DFT results

Within r2SCAN+rVV10, Ni10 Se4 Si1 Sn1 [Cmmm] is found to have a d$_{max}$ from Ni to its first coordination shell of 2.652 Å.
Within PET-OMAD-S (machine-learned potential), Be1 Na2 P2 Pb1 [P3m1] ((0001) plane strained biaxially by -1%) is found to have a volume of 21.1 Å3/atom.